DFT results

With DFT (r2SCAN), we obtain for KLaHf2O6 (space group I-42m) a density of 7.69 g/cm³, an energy above competing phases of -2 meV/atom and a cohesive energy of 6.98 eV/atom.